Computed values

| compound | space group | method | heat of formation [eV atom⁻¹] |
|---|---|---|---|
| orthorhombic CHf4N3 | No. 47 | TM | -1.73 |
| orthorhombic Mg2Si3 | No. 58 | PET-OMat-S (machine-learned potential) | 0.24 |
| ZnPbAsSb | Cc | vdW-DF-C09 | 0.12 |
| monoclinic MgPbS3SeSn2 | No. 6 | PBEsol | -0.66 |